When Zr2V2CN3 (Pm) is calculated with r²SCAN, the atomic volume is 11 A^3/atom.
We ran PBEsol on NaIF2 (P63/mmc) and found that its atomic volume is 21 A^3/atom.